amorphous InGaZnO4 (cooled at 270 K/ps), O atom (neighbours Ga at 1.84 Å (which has 4 O), In at 2.05 Å (4 O), In at 2.20 Å (6 O)), defect-free, quenched sample 2
functional: HSE06 ΔSCF on r²SCAN geometries
remark: not checked against measurements; a learned potential made the glass
O 1s BE shift vs. mean O BE of the defect-free film: 0.29 eV